{"compound": "MgO", "system": "point defect B_{Mg}, charge +1, C3v symmetry", "method": "HSE06 at r2SCAN's lattice", "mean separation of the defect's boron atom from 3 neighbouring oxygen atoms [Å]": 1.402}